Within HSEsol, Li4GeSiS6(0 1 0) (No. 8) (17.7 Å thick film) is found to have a VBM depth below vacuum of 6.73 eV.